Computed values

DD-PBE0 on HSE06 geometries run on monoclinic hafnium dioxide [P21/c], Y–Cu complex (Y_{Hf}–Cu_{i}), charge -1, spin 1/2, about C1 symmetry, nucleus: Hf with 7 O at 2.08 to 2.27 Å and 1 Cu at 2.70 Å, 2.7 Å from the atom with the most spin (remark: hardly checked against measurements for such a metal; this charge is never the stable one; the orbital term is left out, and may be large; the isotropic part lacks core polarization) finished: isotropic hyperfine coupling constant of ¹⁷⁷Hf = -0.45 MHz, ¹⁷⁷Hf anisotropic hyperfine parameter b (A∥ = a + 2b) = 4.30 MHz
r2SCAN run on TiB2 [P6/mmm], interstitial Cl, most stable site, Cl next to 1 B and 3 Ti finished: energy quantum of the softest of the three localised chlorine vibrations with the host held fixed = 62 meV, second-lowest of the three local vibrational mode energies of Cl (host atoms fixed) = 66 meV, energy of the highest of the three local vibrational modes of Cl in a frozen host lattice = 66 meV
LAK on r2SCAN geometries run on amorphous oxide of Ga and Zn in the atomic ratio 2:1, O atom (bonded to 2 Ga and 1 Zn; 3.32 Å from the defect) at interstitial H (charge +1; as a hydroxyl; nearest metals Ga at 2.5 Å, Zn at 2.6 Å, Ga at 3.2 Å, Zn at 3.3 Å and Ga at 3.3 Å) (remark: such values missed their lab check; a learned potential made the glass; includes a lasting rearrangement of the glass) finished: ¹⁷O C_Q = 3.85 MHz
harmonic transition-state theory on optB88-vdW//rev-vdW-DF2 run on surface reaction NH3(ads) + O(ads) → NH2(ads) + OH(ads) on Si/Ti-terminated Ti5Si3(0001) (remark: the same calculation in rev-vdW-DF2 missed its lab check on barriers; the program warned about an electronic state; an adsorbed atom has sunk below the surface) finished: base-10 logarithm of the per-site forward rate constant in s⁻¹ at 200 °C and unit coverages = -7.5, base-10 logarithm of the per-site forward rate constant in s⁻¹ at 300 °C and unit coverages = -4.0, base-10 logarithm of the per-site forward rate constant in s⁻¹ at 400 °C and unit coverages = -1.5
binary-encounter-Bethe (BEB) theory on G0W0 levels//ωB97X-D3(BJ) run on gaseous AlF3(thf), name: trifluoro(tetrahydrofuran)aluminium (remark: not checked against measurements) finished: electron-impact ionization rate constant (Maxwellian EEDF, T_e = 2 eV) = 8.9e-17 m³/s, electron-impact ionization rate constant (Maxwellian EEDF, T_e = 3 eV) = 1.2e-15 m³/s, electron-impact ionization rate constant (Maxwellian EEDF, T_e = 5 eV) = 1.2e-14 m³/s, electron-impact ionization rate constant (Maxwellian EEDF, T_e = 10 eV) = 8.5e-14 m³/s
HSE06 run on N on O's site near the interface of amorphous Al2O3 on amorphous InGa3Zn2O8, 5.2 Å into the amorphous Al2O3 from interface 1, at a site bonded to 4 Al (remark: one site in one model; a metastable level; includes a wider rearrangement of the stack; this method missed its lab check) finished: +3/+2 trap level above the valence band edge of amorphous InGa3Zn2O8 = 1.88 eV, E_c − E(+3/+2), amorphous InGa3Zn2O8 = 0.98 eV, +3/+2 trap level above the valence band edge of amorphous Al2O3 = 1.53 eV, E_c − E(+3/+2), amorphous Al2O3 = 3.91 eV, +2/0 trap level above the valence band edge of amorphous InGa3Zn2O8 = 1.73 eV
LAK on r2SCAN geometries run on amorphous multicomponent oxide with In, Ga and Zn cations in a mole ratio of 1:4:1, Ga atom (bonded to 5 O; 2.81 Å from the defect) at an O vacancy (charge +2; the missing O was bonded to 1 In and 2 Ga; nearest metals Ga at 2.6 Å, In at 2.6 Å, Ga at 2.8 Å, Ga at 3.0 Å and Ga at 3.2 Å) (remark: such values missed their lab check; a learned potential made the glass) finished: ⁷¹Ga quadrupolar coupling constant C_Q = -16.8 MHz
optB88-vdW//rev-vdW-DF2 run on dissociation of adsorbed SiH3Cl into SiH3* and Cl* on Si-terminated NiSi2(111) bearing 7.8 CO per nm², surface cell area 1.15 nm² (remark: the same calculation in rev-vdW-DF2 missed its lab check on clean surfaces' barriers; the surface itself rearranges; the layer rearranges into a lower form than its reference; an adsorbed state may be short-lived; the layer has a lower arrangement that the search missed; counts from the reactant's rearranged layer; the top may be too high, as its layer is in a higher form than the reactant's; the layer is metastable) finished: activation barrier relative to the adsorbed reactant = 1.30 eV
r2SCAN molecular dynamics run on OH-terminated a-Al2O3, reconstructed, with 5.4 F/nm² substituted for OH, recoil ejection of AlF from the surface, outward-normal kick to AlF (2× Al-O, 2× Al-F surface bonds, Al at −1.39 Å relative to the highest atom), 1.11 nm² cell area, 0 K, one trajectory, 12.31 eV recoil (remark: a learned potential made the glass) finished: rise in potential energy 7.52 fs into the simulation = 1.35 eV, rise in potential energy 15.11 fs into the simulation = 2.76 eV, rise in potential energy 24 fs into the simulation = 4.14 eV, rise in potential energy 35.63 fs into the simulation = 5.07 eV, rise in potential energy 51.49 fs into the simulation = 5.81 eV, rise in potential energy 73.99 fs into the simulation = 6.76 eV
PBEsol ΔSCF on r2SCAN geometries run on hexagonal lanthanum(III) oxide [P-3m1], F–N complex (F_{O}–N_{O}), charge -2, on the O site with 6 La at 2.73 Å and the O site with 4 La at 2.37 to 2.45 Å, atom: N with 4 La at 2.26 to 2.44 Å, part of the defect (remark: such values missed their lab check) finished: N 1s BE shift referenced to the nitrogen-on-oxygen defect with charge -1 = -0.21 eV
HSE06 run on aluminium nitride, Hf–vacancy complex (Hf_{Al}–V_{Al}), charge -1, spin 1/2, about C1 symmetry, nucleus: Al with 4 N at 1.87 to 1.89 Å, 1.87 Å from the atom with the most spin (remark: the isotropic part lacks core polarization) finished: smallest-magnitude principal value of the ²⁷Al hyperfine tensor = -27.0 MHz, intermediate-magnitude principal component of A(²⁷Al) = -30.6 MHz, largest-magnitude principal component of A(²⁷Al) = -31.3 MHz
harmonic transition-state theory on r2SCAN+rVV10//rev-vdW-DF2 run on H loss from adsorbed Mo(NH3)(PF3)3 to give Mo(NH2)(PF3)3* and H* on β-Mo2N(001) with Mo/N termination (remark: the same calculation in rev-vdW-DF2 missed its lab check on barriers; only an estimate, as no saddle converged) finished: decadic logarithm of the forward rate coefficient in s⁻¹ at 200 °C = 7.9, decadic logarithm of the forward rate coefficient in s⁻¹ at 300 °C = 8.6, decadic logarithm of the forward rate coefficient in s⁻¹ at 400 °C = 9.1, log10 of the reverse rate constant in s⁻¹ at 300 °C, per site at unit coverages = -3.2
HSE06 run on near-interface C_O after H addition in a stack of amorphous Al2O3 on (001)-oriented bixbyite In2O3, distance to interface 1: 2.5 Å, bixbyite In2O3 side (remark: one site in one model) finished: net spin magnetic moment in charge state -1 = 0.00 μB
RPBE ΔSCF on r2SCAN+rVV10 geometries run on (111)-oriented TiN with one NH on every N site of the next growth layer, Si atom (in ClH2Si; bonded to 2 H and Cl, and to N of the surface) of the adsorbed product of the step N-H* + SiH2Cl2 → N-SiH2Cl* + HCl, coverage = 1.08/nm2 (remark: not checked against measurements; an idealized termination; the product may have lower forms) finished: vacuum-referenced Si 2p3/2 binding-energy shift (work function of the adsorbate-free surface added) vs. gas-phase SiH2Cl2 (Si bonded to 2 H and 2 Cl) = -4.76 eV
optB86b-vdW on r2SCAN geometries run on zirconium boride [P6/mmm], La at the Zr position (La_{Zr}), rich limits from the elemental reference phases or the onset of spontaneous vacancy formation, neglecting secondary compound phases (remark: not checked against measurements; may not be converged with the cell's size) finished: solution energy of La under Zr-rich conditions, relative to bulk La = 4.09 eV, solution energy of La under B-rich conditions, relative to bulk La = 0.93 eV
r2SCAN with half a core hole run on amorphous Ga-Zn oxide (Ga:Zn = 1:5), O atom (neighbours Zn at 1.95 Å (which has 4 O), Zn at 1.97 Å (4 O), Zn at 1.99 Å (4 O), Zn at 2.01 Å (4 O); 2.16 Å from the defect) at an O vacancy (charge +2; the missing O was bonded to 4 Zn; nearest metals Zn at 2.1 Å, Zn at 2.4 Å, Zn at 2.5 Å, Zn at 2.5 Å and Zn at 3.0 Å), 1 eV broadening, energy scale calibrated to ZnO's measured peak (remark: such values missed their lab check; a learned potential made the glass) finished: onset energy of the oxygen K-edge NEXAFS spectrum at the 0.25 Mb level = 531.89 eV, O K-edge absorption centroid position in the 528–548 eV window = 538.99 eV, 1st peak energy in O K-XANES (of 3 peaks) = 534.8 eV, O K-edge XAS peak position (peak 2 of 3) = 537.7 eV, O K-edge XANES peak position (peak 3 of 3) = 546.9 eV
RPBE//rev-vdW-DF2 run on CHCHCHCH(ads) → CHCHCCH(ads) + H(ads) on HfN(100) with mixed Hf/N termination finished: activation barrier relative to the adsorbed reactant = 1.25 eV
LAK on r2SCAN geometries run on low-density amorphous structure of InGaZnO4 at 5.24 grams per cubic centimetre, In atom (bonded to 5 O; 2.53 Å from the defect) at an O vacancy with one H 3.9 Å away (charge -1; as H on metal; the missing O was bonded to 2 In and 1 Ga; the metals nearest to the vacant site are In at 1.6 Å, In at 2.0 Å, In at 2.9 Å, In at 3.5 Å and Ga at 3.5 Å) (remark: such values missed their lab check, which had only other elements; a learned potential made the glass; metals trap two of the electrons, and in HSE06 such forms are almost never as stable as charge +1) finished: ¹¹⁵In NMR quadrupolar coupling parameter C_Q = -148 MHz
rev-vdW-DF2 run on gaseous Ti(C15H21N3Si)(NMe2)2 (C15H21N3Si has SMILES Cc1c(C)c(C)[c-]([Si](C)(C)[N-]c2ncccn2)c1C), of the crystal in space group P21/c, Z = 8 (primitive cell) finished: dipole moment = 1.68 D, mean Ti–N bond distance = 1.962 Å, mean Ti–C bond distance = 2.403 Å
r2SCAN molecular dynamics run on rearranged form of amorphous Si3N4 with NH2 and NH, one impact of a neutral 5 eV H atom, incident along the normal, aimed at a point 0.1 Å from the highest Si atom, on a line that passes 0.60 Å from H 0.7 Å above the top and 0.66 Å from N at the top, slab at 0 K, depths below the host's highest atom, negative above it (remark: one trajectory, not a mean; a learned potential made the glass) finished: instantaneous projectile kinetic energy (t = 0.3 fs) = 5.01 eV, instantaneous projectile kinetic energy (t = 2.3 fs) = 5.01 eV, instantaneous projectile kinetic energy (t = 4.4 fs) = 4.94 eV, instantaneous projectile kinetic energy (t = 6.4 fs) = 4.34 eV, instantaneous projectile kinetic energy (t = 8.5 fs) = 2.58 eV, instantaneous projectile kinetic energy (t = 8.9 fs) = 2.36 eV
ωB97M-V//ωB97X-D3(BJ) run on gas-phase dissociation Zr(OMe)4(PH3)⁻ → Zr(OMe)4⁻ + PH3 (remark: not checked against measurements; the ion is at best metastable) finished: ΔE of dissociation at 0 K = 0.16 eV
ωB97M-V/SMD//B3LYP-D4 run on the fourth transition state in the aqueous cleavage of the Si-C bond of SiF3-C(SiH3)3 (a cluster model of SiC or SiCO) by HF2⁻, 3 further explicit waters, etchant at 1 mol/L, associative path; at this point: 2 H transfers finished: central Si atomic charge (IAO) = 2.10 e, leaving-carbon IAO charge = -1.56 e
rev-vdW-DF2 on r2SCAN+rVV10 geometries run on HfSiO4 with an amorphous structure, reaction Si-O + HCl → Si-Cl + H-O of one molecule with one Si-O bond, typical-bond average, N = 2 (remark: barely checked against measurements; a learned potential made the glass; probably about 0.2 eV too low, to judge by coupled cluster on molecules; the search is unsure in glasses with a metal; many such bonds gave no path; the molecule may have easier ways to react; at some sites the attacked bond doesn't fully break; at some sites it includes the molecule's move from another atom, where it may react more easily) finished: barrier to reaction from the molecule's energetically most favourable state beside the bond = 1.21 eV
r2SCAN+rVV10 run on isolated slab with 6 metal-atom layers built from bulk antipolar Pbca HfO2 in the (001) orientation, both faces clean, 1 O vacancy and 2 substitutional Y (Hf site, mid-film) per 52 Å² cell, (hkl) in the 10.0 × 5.2 × 5.0 Å setting (remark: not checked against measurements) finished: mean effective coordination number (ECoN) of Y = 6.8, ⟨d_bond⟩ of Y = 2.276 Å, average net Bader charge per Y atom = 2.25 e, d_min(Y–Y) = 4.02 Å, minimum Y–oxygen vacancy separation = 2.14 Å, change in bond vectors far from the dopant atoms (mean) = 0.15 Å